crystal & symmetry & system & functional & surface energy [J/m²] \\
\hline
Sc4PtGe3 & No. 25 & (110) surface & r²SCAN & 1.13 \\
ScHf & P-6m2 & (10-11) surface & r²SCAN & 1.57 \\
epsilon-NbN & P63/mmc & (10-10) surface & r²SCAN & 1.40 \\
Ag2AsSe3 & No. 2 & (101) surface & r²SCAN & 0.20 \\
Pr3SnTe2 & C2/c & (131) surface & r²SCAN+rVV10 & 0.66 \\
VIrBe4 & No. 186 & (10-10) surface & r²SCAN & 2.82 \\
Ca3Ga3Sn2O12 & No. 230 & (100) surface & r²SCAN & 1.27 \\
Co2Ge3 & No. 15 & (010) surface & r²SCAN & 1.09 \\
Ca3Cu4Zn4 & No. 71 & (310) surface & r²SCAN & 0.89 \\
Ti(CO3)2 & No. 205 & (100) surface & r²SCAN & 0.69 \\
Hf2TiO6 & P21/c & (31-1) surface & r²SCAN & 1.21 \\
Ba5Ga6O14 & No. 36 & (221) surface & r²SCAN & 0.87 \\
MgCdZn2S4 & No. 7 & (230) surface & r²SCAN & 0.51 \\
Sc2Si & Pnma & (013) surface & r²SCAN+rVV10 & 1.60 \\
Y2FeCrO6 & No. 14 & (11-3) surface & r²SCAN & 1.47 \\
LiGaGe2Se6 & Cc & (11-1) surface & r²SCAN & 0.21 \\